First-principles data

Co7NiSi16 (space group Fm-3m), interstitial P | DFT-r2SCAN (remark: with one Co atom pushed out of its site, with the framework broken) | binding energy of a single interstitial P atom -1.47 eV
MgZn₂Te₃ (space group Cc, No. 9), Pᵢ | r2SCAN+rVV10 | binding energy of a single interstitial P atom -2.47 eV | change in cell volume induced by one extra phosphorus atom 26.8 Å³ | ΔM_tot of the cell on adding one P atom 1 Bohr magnetons